Relaxed structures from a DFT study of Ag on Ge's site at the 90° Shockley partial in Ge (Fd-3m)

They can include metastable forms and reference structures, such as a clean host or a free molecule. Learned potentials proposed many of the starting structures, and made any amorphous part.

The defect in the dipole's cell (AgGe575, charge -1), relaxed in r2SCAN:
576
Lattice="19.6782 -19.7375 0.0104 21.9969 19.7375 -0.0297 0 0 16.0607" pbc="T T T"
Ge 20.523 -16.855 0.011
Ge 22.799 -16.015 0.01
Ge 15.727 -13.559 0.038
Ge 22.697 -13.557 0.009
Ge 18.045 -12.735 0.017
Ge 24.975 -12.69 0.006
Ge 10.997 -10.28 0.011
Ge 18.022 -10.266 0.014
Ge 24.947 -10.248 0.003
Ge 13.34 -9.449 0.002
Ge 20.342 -9.448 0.007
Ge 20.373 -6.985 0.008
Ge 27.268 -6.992 -0.005
Ge 15.731 -6.155 0.003
Ge 22.696 -6.163 0.003
Ge 29.575 -6.191 0.017
Ge 8.611 -6.139 0.009
Ge 15.832 -3.687 0.002
Ge 22.799 -3.701 0.003
Ge 29.609 -3.747 0.027
Ge 3.833 -2.878 0.02
Ge 18.205 -2.877 0.002
Ge 25.128 -2.878 -0.007
Ge 18.518 -0.425 0.009
Ge 1.137 0.414 0.03
Ge 20.852 0.418 -0.011
Ge 7.675 2.92 -0.006
Ge 21.145 2.87 0
Ge 14.356 3.021 0.017
Ge 23.491 3.699 -0.001
Ge 16.658 3.766 0.003
Ge 30.667 6.071 0.027
Ge 16.72 6.202 0.006
Ge 23.609 6.161 -0.002
Ge 19.026 7.006 -0.002
Ge 25.952 6.97 0.003
Ge 33.011 6.965 0.049
Ge 25.984 9.44 -0.002
Ge 12.159 9.46 -0.014
Ge 19.048 9.454 0
Ge 14.458 10.257 0.023
Ge 21.354 10.275 -0.009
Ge 28.318 10.258 0.011
Ge 21.319 12.731 -0.012
Ge 28.29 12.737 -0.005
Ge 16.721 13.506 -0.017
Ge 23.623 13.56 -0.012
Ge 23.528 16.021 -0.014
Ge 18.913 16.804 -0.015
Ge 3.5 -0.415 0.08
Ge 7.951 0.451 0.071
Ge 35.653 2.753 0.088
Ge 30.575 3.559 0.099
Ge 14.433 12.688 0.057
Ge 31.916 -2.969 0.157
Ge 13.923 0.643 0.275
Ge 32.466 -0.626 0.708
Ge 11.603 0.65 1.305
Ge 34.805 -0.624 1.71
Ge 11.043 3.003 1.841
Ge 12.196 -6.08 1.944
Ge 12.232 -3.576 1.875
Ge 24.334 0.406 1.938
Ag 34.089 3.466 1.945
Ge 8.717 7.071 1.937
Ge 17.088 -16.853 2.013
Ge 19.37 -16.013 2.021
Ge 19.237 -13.556 2.017
Ge 26.126 -13.524 1.998
Ge 14.454 -12.761 2.019
Ge 21.537 -12.731 2.014
Ge 14.52 -10.279 2.012
Ge 21.501 -10.275 2.011
Ge 28.377 -10.246 1.982
Ge 30.69 -9.492 2.002
Ge 9.838 -9.424 2.028
Ge 16.847 -9.44 2.02
Ge 23.802 -9.442 2.012
Ge 30.682 -7.074 2.009
Ge 16.884 -6.967 2.023
Ge 23.826 -6.993 2.01
Ge 9.84 -6.92 2.014
Ge 19.225 -6.158 2.017
Ge 26.132 -6.18 2.003
Ge 5.035 -3.69 2.034
Ge 19.33 -3.694 2.021
Ge 26.215 -3.733 2.004
Ge 35.22 -3.014 2.003
Ge 21.676 -2.87 2.009
Ge 28.518 -2.938 2.039
Ge 7.356 -2.824 2.044
Ge 14.677 -2.815 1.988
Ge 28.762 -0.494 1.96
Ge 21.964 -0.417 1.99
Ge 17.489 0.424 2.039
Ge 39.387 0.415 1.984
Ge 4.272 2.888 2.014
Ge 17.715 2.881 2.016
Ge 24.646 2.86 1.995
Ge 27.035 3.639 1.99
Ge 20.036 3.705 2.011
Ge 6.515 3.772 1.979
Ge 13.272 3.9 1.998
Ge 34.162 5.997 2.017
Ge 27.129 6.123 1.998
Ge 20.145 6.162 2.007
Ge 13.298 6.305 2.011
Ge 29.493 6.917 2.039
Ge 15.609 7.035 2.014
Ge 22.466 6.991 2.005
Ge 29.51 9.423 2.016
Ge 15.611 9.462 2.026
Ge 22.501 9.452 2.004
Ge 17.905 10.28 2.008
Ge 24.823 10.276 2.003
Ge 17.867 12.723 2.005
Ge 24.797 12.743 2.001
Ge 20.16 13.539 2
Ge 27.118 13.579 2.003
Ge 20.066 15.983 1.992
Ge 22.338 16.842 1.992
Ge 22.029 19.305 2.001
Ge 32.97 -6.276 2.101
Ge 15.176 -0.384 2.085
Ge 4.673 0.436 2.087
Ge 31.702 2.702 2.135
Ge 32.954 -3.854 2.16
Ge 7.085 -0.354 2.196
Ge 31.008 0.356 2.404
Ge 11.74 -0.356 3.608
Ge 35.81 0.333 3.813
Ge 11.129 -2.764 3.911
Ge 38.201 -0.464 3.932
Ge 27.646 0.377 3.94
Ge 35.579 2.789 3.88
Ge 9.889 3.858 3.862
Ge 9.873 6.281 3.921
Ge 20.531 -16.85 4.03
Ge 22.805 -16.007 4.032
Ge 15.721 -13.573 3.994
Ge 22.692 -13.556 4.023
Ge 18.043 -12.748 4.019
Ge 24.979 -12.725 4.017
Ge 10.992 -10.274 4.045
Ge 18.022 -10.279 4.017
Ge 24.939 -10.282 4.015
Ge 20.342 -9.458 4.019
Ge 27.231 -9.465 3.998
Ge 13.33 -9.421 4.004
Ge 20.375 -6.996 4.019
Ge 27.232 -7.039 4.009
Ge 13.351 -6.919 3.988
Ge 29.542 -6.306 4.013
Ge 22.693 -6.166 4.017
Ge 8.681 -6.051 4.034
Ge 15.712 -6.125 4.027
Ge 29.564 -3.903 4.023
Ge 36.336 -3.771 4.035
Ge 22.796 -3.709 4.014
Ge 15.788 -3.645 4.036
Ge 8.668 -3.531 4.025
Ge 3.803 -2.888 4.032
Ge 18.182 -2.861 4.03
Ge 25.115 -2.887 4.009
Ge 3.481 -0.424 4.037
Ge 25.338 -0.43 3.988
Ge 1.157 0.423 4.01
Ge 20.869 0.416 4.035
Ge 14.292 2.909 3.982
Ge 21.158 2.871 4.016
Ge 7.624 3.019 4.015
Ge 16.604 3.712 4.019
Ge 23.505 3.696 4.005
Ge 37.851 3.691 3.982
Ge 16.697 6.166 4.021
Ge 23.621 6.163 4.008
Ge 19.008 6.983 4.013
Ge 25.967 6.976 4.002
Ge 33.001 6.973 3.968
Ge 12.161 7.075 4.015
Ge 19.037 9.434 4.011
Ge 12.153 9.493 4.021
Ge 26.003 9.456 4.006
Ge 14.467 10.247 4.041
Ge 21.343 10.264 4.014
Ge 28.343 10.293 4.013
Ge 21.31 12.719 4.011
Ge 28.338 12.79 4.007
Ge 16.72 13.525 4.023
Ge 23.611 13.55 4.006
Ge 23.507 16.007 4
Ge 18.914 16.828 3.993
Ge 18.498 -0.408 4.088
Ge 14.033 0.447 4.064
Ge 28.121 2.815 4.054
Ge 30.544 3.551 4.103
Ge 30.657 6.067 4.072
Ge 14.449 12.669 4.073
Ge 31.794 -3.003 4.181
Ge 8.05 0.63 4.3
Ge 31.221 -0.653 4.696
Ge 10.36 0.642 5.342
Ge 28.91 -0.647 5.747
Ge 34.891 -0.441 5.939
Ge 39.361 0.407 5.937
Ge 10.923 2.984 5.87
Ge 34.301 3.672 5.915
Ge 17.047 -16.866 6.03
Ge 19.344 -16.023 6.036
Ge 19.224 -13.563 6.03
Ge 26.124 -13.507 6.039
Ge 14.548 -12.747 6.013
Ge 21.529 -12.74 6.032
Ge 14.522 -10.266 6.008
Ge 21.492 -10.283 6.03
Ge 28.385 -10.255 6.001
Ge 23.795 -9.457 6.023
Ge 30.685 -9.458 6.038
Ge 9.83 -9.421 6.045
Ge 16.856 -9.449 6.023
Ge 16.888 -6.979 6.022
Ge 23.815 -7.009 6.025
Ge 30.679 -7.038 6.044
Ge 9.838 -6.922 6.046
Ge 19.229 -6.168 6.025
Ge 26.12 -6.205 6.017
Ge 12.19 -6.087 6.011
Ge 26.178 -3.769 6.02
Ge 5.017 -3.711 6.03
Ge 19.338 -3.706 6.025
Ge 12.22 -3.585 5.987
Ge 28.48 -3.024 6.006
Ge 21.684 -2.875 6.024
Ge 35.167 -2.914 6.018
Ge 7.318 -2.82 6.022
Ge 21.977 -0.423 6.037
Ge 24.308 0.419 6.018
Ge 4.277 2.902 6.03
Ge 17.701 2.874 6.03
Ge 24.611 2.873 6.033
Ge 13.233 3.746 5.998
Ge 20.032 3.697 6.021
Ge 26.975 3.683 6.031
Ge 6.526 3.797 6.044
Ge 13.267 6.191 6.007
Ge 20.142 6.159 6.021
Ge 27.109 6.153 6.024
Ge 34.216 6.154 5.974
Ge 8.733 7.05 5.956
Ge 15.574 6.992 6.029
Ge 22.468 6.98 6.018
Ge 29.469 6.956 6.039
Ge 15.594 9.432 6.045
Ge 22.501 9.442 6.018
Ge 29.498 9.448 6.031
Ge 17.896 10.249 6.02
Ge 24.823 10.262 6.015
Ge 17.869 12.691 6.015
Ge 24.791 12.73 6.012
Ge 20.151 13.55 6.015
Ge 27.109 13.56 6.013
Ge 20.063 16.007 6.01
Ge 22.343 16.85 6.008
Ge 22.046 19.317 5.982
Ge 32.98 -6.265 6.087
Ge 32.951 -3.844 6.138
Ge 14.631 -2.812 6.069
Ge 6.805 -0.382 6.13
Ge 4.504 0.434 6.068
Ge 17.317 0.43 6.097
Ge 31.97 2.809 6.086
Ge 14.892 -0.345 6.204
Ge 32.603 0.397 6.404
Ge 10.229 -0.387 7.621
Ge 27.946 0.343 7.85
Ge 10.85 -2.8 7.918
Ge 36.042 0.388 7.912
Ge 9.895 3.846 7.911
Ge 20.514 -16.853 8.048
Ge 22.796 -16.013 8.046
Ge 15.73 -13.56 8.033
Ge 22.696 -13.555 8.039
Ge 18.051 -12.737 8.041
Ge 24.975 -12.69 8.037
Ge 11.005 -10.301 8.043
Ge 18.018 -10.269 8.038
Ge 24.948 -10.247 8.034
Ge 13.343 -9.459 8.022
Ge 20.341 -9.45 8.037
Ge 27.25 -9.429 8.009
Ge 13.374 -6.969 8.001
Ge 20.372 -6.987 8.038
Ge 27.27 -6.99 8.025
Ge 15.728 -6.161 8.032
Ge 22.697 -6.163 8.034
Ge 29.578 -6.188 8.047
Ge 8.609 -6.135 8.047
Ge 36.319 -3.789 8.004
Ge 8.525 -3.661 8.034
Ge 15.83 -3.691 8.034
Ge 22.803 -3.701 8.035
Ge 18.202 -2.88 8.033
Ge 25.135 -2.877 8.025
Ge 18.516 -0.427 8.041
Ge 25.519 -0.432 7.959
Ge 38.345 -0.435 7.979
Ge 20.849 0.416 8.022
Ge 28.207 2.813 7.981
Ge 35.525 2.825 7.982
Ge 7.679 2.921 8.024
Ge 21.14 2.869 8.037
Ge 14.355 3.021 8.047
Ge 23.485 3.699 8.038
Ge 37.828 3.711 8.007
Ge 16.656 3.767 8.033
Ge 30.648 6.087 8.038
Ge 16.719 6.203 8.037
Ge 23.609 6.16 8.032
Ge 9.866 6.267 7.965
Ge 33.001 6.923 8.009
Ge 12.165 7.041 8.009
Ge 19.025 7.007 8.029
Ge 25.952 6.972 8.033
Ge 25.982 9.442 8.031
Ge 12.16 9.461 8.017
Ge 19.047 9.455 8.031
Ge 21.352 10.279 8.024
Ge 28.316 10.257 8.04
Ge 21.316 12.736 8.022
Ge 28.29 12.737 8.028
Ge 16.72 13.512 8.012
Ge 23.621 13.563 8.02
Ge 23.524 16.024 8.018
Ge 18.894 16.834 8.01
Ge 29.611 -3.742 8.054
Ge 3.83 -2.877 8.052
Ge 3.498 -0.412 8.113
Ge 1.134 0.417 8.062
Ge 7.952 0.454 8.102
Ge 30.629 3.585 8.054
Ge 14.459 10.259 8.054
Ge 14.433 12.691 8.087
Ge 31.923 -2.977 8.18
Ge 13.922 0.644 8.305
Ge 32.482 -0.631 8.694
Ge 11.603 0.652 9.335
Ge 34.794 -0.617 9.748
Ge 12.231 -3.579 9.906
Ge 11.044 3.004 9.871
Ge 17.038 -16.856 10.048
Ge 19.231 -13.555 10.048
Ge 26.127 -13.522 10.029
Ge 14.504 -12.802 10.05
Ge 21.536 -12.731 10.045
Ge 14.498 -10.302 10.042
Ge 21.501 -10.273 10.042
Ge 28.379 -10.243 10.013
Ge 30.692 -9.489 10.032
Ge 23.805 -9.437 10.043
Ge 30.685 -7.07 10.04
Ge 23.834 -6.985 10.041
Ge 9.843 -6.932 10.045
Ge 19.217 -6.171 10.048
Ge 26.144 -6.167 10.033
Ge 12.196 -6.086 9.974
Ge 26.237 -3.713 10.035
Ge 35.221 -3.009 10.035
Ge 21.673 -2.876 10.04
Ge 14.675 -2.817 10.018
Ge 21.964 -0.421 10.021
Ge 28.807 -0.445 9.991
Ge 24.338 0.405 9.968
Ge 39.367 0.419 10.014
Ge 4.277 2.891 10.042
Ge 17.709 2.881 10.046
Ge 24.657 2.858 10.025
Ge 34.166 3.53 10.028
Ge 27.058 3.641 10.02
Ge 20.028 3.706 10.042
Ge 6.52 3.774 10.008
Ge 13.272 3.901 10.028
Ge 27.131 6.124 10.028
Ge 34.156 6.052 10.028
Ge 20.143 6.162 10.037
Ge 13.299 6.306 10.041
Ge 15.608 7.037 10.045
Ge 22.465 6.992 10.036
Ge 8.718 7.073 9.968
Ge 29.508 9.422 10.046
Ge 22.5 9.453 10.034
Ge 17.904 10.282 10.038
Ge 24.821 10.278 10.034
Ge 17.864 12.726 10.035
Ge 24.796 12.745 10.031
Ge 20.153 13.555 10.029
Ge 27.116 13.579 10.034
Ge 20.05 16.007 10.02
Ge 22.33 16.848 10.022
Ge 22.018 19.311 10.03
Ge 19.338 -16.013 10.052
Ge 16.837 -9.467 10.05
Ge 9.842 -9.447 10.059
Ge 16.872 -6.986 10.053
Ge 32.972 -6.271 10.132
Ge 5.035 -3.689 10.065
Ge 19.324 -3.703 10.052
Ge 28.55 -2.908 10.072
Ge 7.353 -2.818 10.075
Ge 15.173 -0.386 10.115
Ge 4.673 0.439 10.118
Ge 17.485 0.423 10.069
Ge 31.704 2.768 10.146
Ge 29.495 6.916 10.07
Ge 15.611 9.464 10.057
Ge 32.954 -3.846 10.193
Ge 7.085 -0.349 10.227
Ge 31.105 0.355 10.445
Ge 11.739 -0.356 11.637
Ge 11.128 -2.763 11.94
Ge 35.764 0.355 11.865
Ge 9.891 3.859 11.892
Ge 20.53 -16.849 12.05
Ge 24.979 -12.724 12.046
Ge 24.94 -10.28 12.045
Ge 27.233 -9.461 12.028
Ge 13.333 -9.435 12.045
Ge 20.375 -6.998 12.049
Ge 27.236 -7.034 12.04
Ge 13.348 -6.928 12.018
Ge 29.546 -6.301 12.044
Ge 22.695 -6.166 12.047
Ge 22.8 -3.708 12.043
Ge 25.122 -2.884 12.038
Ge 25.35 -0.427 12.016
Ge 38.179 -0.439 11.97
Ge 1.154 0.425 12.038
Ge 27.665 0.383 11.972
Ge 35.486 2.822 12.046
Ge 14.29 2.909 12.012
Ge 21.155 2.87 12.041
Ge 7.627 3.021 12.045
Ge 16.601 3.713 12.049
Ge 23.502 3.696 12.028
Ge 37.811 3.684 12.03
Ge 23.622 6.163 12.036
Ge 9.874 6.281 11.951
Ge 19.007 6.984 12.043
Ge 25.969 6.976 12.034
Ge 12.161 7.076 12.045
Ge 19.036 9.435 12.04
Ge 26.003 9.456 12.034
Ge 21.341 10.267 12.041
Ge 28.342 10.29 12.046
Ge 21.307 12.723 12.035
Ge 28.339 12.789 12.035
Ge 23.609 13.552 12.035
Ge 23.504 16.009 12.028
Ge 18.901 16.846 12.03
Ge 22.806 -16.005 12.054
Ge 15.722 -13.583 12.06
Ge 22.692 -13.555 12.053
Ge 18.045 -12.752 12.056
Ge 11.005 -10.311 12.069
Ge 18.018 -10.284 12.054
Ge 20.34 -9.46 12.05
Ge 8.681 -6.051 12.058
Ge 15.71 -6.133 12.059
Ge 29.572 -3.895 12.058
Ge 36.332 -3.77 12.07
Ge 15.785 -3.65 12.065
Ge 8.668 -3.53 12.051
Ge 3.801 -2.887 12.06
Ge 18.179 -2.864 12.059
Ge 3.48 -0.423 12.065
Ge 18.495 -0.411 12.116
Ge 14.032 0.447 12.094
Ge 20.866 0.415 12.062
Ge 28.165 2.815 12.073
Ge 30.644 6.077 12.119
Ge 16.697 6.166 12.051
Ge 33.002 6.909 12.065
Ge 12.153 9.494 12.052
Ge 14.466 10.249 12.071
Ge 14.448 12.671 12.106
Ge 16.719 13.526 12.053
Ge 31.801 -2.996 12.218
Ge 30.621 3.573 12.202
Ge 8.051 0.632 12.33
Ge 31.244 -0.641 12.76
Ge 10.36 0.642 13.372
Ge 28.915 -0.64 13.788
Ge 10.923 2.984 13.901
Ge 17.062 -16.866 14.05
Ge 28.384 -10.257 14.031
Ge 26.121 -6.202 14.047
Ge 12.19 -6.088 14.041
Ge 12.219 -3.586 14.014
Ge 28.485 -3.019 14.039
Ge 7.318 -2.821 14.048
Ge 34.888 -0.461 13.988
Ge 24.309 0.419 14.042
Ge 39.362 0.404 13.974
Ge 24.616 2.873 14.045
Ge 13.232 3.745 14.029
Ge 20.032 3.698 14.048
Ge 26.982 3.681 14.046
Ge 13.267 6.191 14.037
Ge 20.142 6.159 14.049
Ge 8.732 7.049 13.986
Ge 22.468 6.98 14.045
Ge 22.501 9.442 14.044
Ge 17.896 10.248 14.049
Ge 24.823 10.262 14.044
Ge 17.869 12.689 14.045
Ge 24.791 12.73 14.039
Ge 20.152 13.547 14.04
Ge 27.109 13.56 14.041
Ge 20.065 16.002 14.034
Ge 22.344 16.848 14.037
Ge 22.048 19.315 14.01
Ge 19.354 -16.024 14.055
Ge 19.224 -13.564 14.069
Ge 26.124 -13.508 14.069
Ge 14.55 -12.747 14.074
Ge 21.529 -12.739 14.063
Ge 14.523 -10.266 14.053
Ge 21.493 -10.282 14.061
Ge 23.796 -9.455 14.052
Ge 30.683 -9.46 14.067
Ge 9.833 -9.429 14.068
Ge 16.856 -9.449 14.06
Ge 16.888 -6.979 14.054
Ge 23.816 -7.008 14.055
Ge 30.678 -7.041 14.076
Ge 9.839 -6.928 14.06
Ge 32.975 -6.266 14.12
Ge 19.229 -6.167 14.055
Ge 26.182 -3.766 14.051
Ge 5.017 -3.711 14.057
Ge 19.338 -3.706 14.053
Ge 21.684 -2.875 14.051
Ge 35.165 -2.927 14.058
Ge 14.63 -2.813 14.098
Ge 21.977 -0.423 14.062
Ge 4.503 0.433 14.097
Ge 17.317 0.43 14.126
Ge 4.277 2.901 14.055
Ge 17.701 2.874 14.058
Ge 6.525 3.796 14.071
Ge 34.224 6.144 14.096
Ge 27.112 6.151 14.054
Ge 15.574 6.992 14.059
Ge 29.472 6.953 14.101
Ge 15.593 9.432 14.075
Ge 29.499 9.446 14.062
Ge 32.947 -3.846 14.18
Ge 6.805 -0.383 14.157
Ge 14.891 -0.345 14.233
Ge 31.981 2.811 14.226
Ge 34.322 3.663 14.164
Ge 32.614 0.395 14.487
Ge 10.228 -0.388 15.65
Ge 10.851 -2.801 15.947
Ge 27.926 0.343 15.888
Ge 36.099 0.349 15.932
Ge 9.891 3.844 15.941
Ge 27.249 -9.431 16.038
Ge 13.376 -6.963 16.031
Ge 36.327 -3.798 16.04
Ge 38.376 -0.478 16.019
Ge 25.509 -0.435 15.986
Ge 28.177 2.814 16.006
Ge 37.882 3.708 16.035
Ge 9.865 6.266 15.996
Ge 12.164 7.039 16.039
Ge 8.527 -3.664 16.058
